Calculated properties

At the PBEsol level, the band of the N-H stretch of hydrogen-bonded NH2 bonded to Hf and Si (one mode per cell) at the reacting site before the step N-H* + N-HfCl3* → (N)2HfCl2* + HCl (earlier: HfCl4 binds at N-H and loses Cl as HCl) on NH<sub>2</sub>/NH-terminated β-Si<sub>3</sub>N<sub>4</sub>(0001) (6.0 NH<sub>2</sub> nm⁻², 6.0 NH nm⁻²) (1.5 nm² supercell) (remark: not checked against measurements; rough, from few k-points) shows an I<sub>IR</sub> per cell (in-plane, x + y) of 180 km/mol.
According to rev-vdW-DF2, SiH<sub>3</sub>N(CH<sub>3</sub>)<sub>2</sub> adsorbed on Si-terminated tetragonal MoSi<sub>2</sub>(112) precovered with 1.8 C<sub>6</sub>H<sub>6</sub> per nm² (1.65 nm² surface supercell) (remark: this method missed its lab check on clean surfaces; an adsorbed state may be short-lived) has an E<sub>ad</sub> (negative = bound) of -0.78 eV.
At the ωB97X-D3(BJ) level, the reactant complex of the gas-phase ligand exchange Cu(P(CH3)3)(acac) + Si2H6 → CuH(P(CH3)3) + CH3C(O)CHC(CH3)OSiH2SiH3 (singlet; acac: acetylacetonate) shows a Cu–O separation for the bond that undergoes scission in the reaction of 2.00 Å, a Mayer bond order (MBO) of the Cu–O bond cleaved during the reaction of 0.76, a Si–H separation for the bond that undergoes scission in the reaction of 1.49 Å, a Mayer bond order (MBO) of the Si–H bond cleaved during the reaction of 0.89, a d(Cu–H) for the bond formed by the reaction of 2.19 Å and a MBO(Cu–H) for the bond formed during the reaction of 0.06.
According to r2SCAN+rVV10, a rearranged m-ZrO<sub>2</sub>(001) slab with HCl adsorbed on the bare surface at an areal density of 5.6 nm⁻² (surface unit cell of 1.07 nm²) (remark: a rebuilt layer, which a real surface needn't reach; from a provisional projection) has an ICOHP(Cl-Zr), mean for added Cl bonded to 2 Zr of -2.34 eV and a mean chlorine–zirconium bond order (ICOBI) for added chlorine bound to 2 Zr of 0.39.
At the harmonic transition-state theory on RPBE//rev-vdW-DF2 level, the reaction CoCp(CO)2* → Co(CO)2* + (Cp)* on Co/Si-terminated CoSi(100) precovered with 5.1 I per nm² (1.56 nm² cell) (remark: DFT didn't follow the whole path; may be too fast, as any rise to the separated fragments isn't counted) shows a log10 of the reactive sticking probability at 300 °C, assuming no blocking by the layer of -37.0.
According to DD-PBE0 on HSE06 geometries, a Pt<sub>Ge</sub> center in rutile GeO<sub>2</sub> [P4<sub>2</sub>/mnm] (charge +1, spin 1/2, about D2h symmetry, nucleus: Pt with 6 O at 1.91 to 1.95 Å, part of the defect and with the most spin) (remark: transition-metal guests' couplings missed their lab check; the orbital term is left out, and may be large) has an axial component (A<sub>∥</sub> − A<sub>iso</sub>)/2 of the ¹⁹⁵Pt hyperfine tensor of -204 MHz.
According to PBEsol ΔSCF on HSE06 geometries, an O atom (bonded to 2 Si at 1.65 to 1.67 Å with an angle of 143°; 2.4 Å from the defect's centre; 0.4 Å into the Si from the interface) at interstitial H (charge 0; spin moment 1 μB; at the interface) in a stack of Si<sub>4</sub>O<sub>5</sub>N<sub>2</sub> layer on the (001) surface of silicon (remark: atoms' shifts narrowly missed their lab check; one small model of the interface; atoms move off their sites; includes this model's interface dipole) has an initial-state term of the O 1s XPS chemical shift, measured from the mean peak position within the amorphous Si<sub>4</sub>O<sub>5</sub>N<sub>2</sub> layer of the model without the defect of 0.52 eV and a final-state contribution to the O 1s core-level shift relative to the mean line inside defect-free amorphous Si<sub>4</sub>O<sub>5</sub>N<sub>2</sub> of -1.07 eV.
According to HSE06 on r2SCAN geometries, an In atom (bonded to 5 O at 2.11 to 2.17 Å) in amorphous In-Zn-O with In:Zn = 2:1 (quenched sample no. 7, free of defects) (remark: such values missed their lab check, which had only other elements; a learned potential made the glass) has a ¹¹⁵In quadrupolar coupling constant C_Q of 191 MHz.